crystal, space group, theory, remark, result
MgTiFe4, "F-43m, #216", LDA, -, density of states within about 0.2 eV of the Fermi level 0.778 states/eV per atom; spin polarisation near the Fermi level 2.89 %; shear modulus (Hill average) 99.71 GPa; Young's modulus (Hill average) 255.4 GPa; elastic constant C11 301.7 GPa; elastic constant C12 140.5 GPa
LiCo2IO6, R3, PBEsol, doubtful: two programs disagree under PBEsol, computed band gap 0.3 eV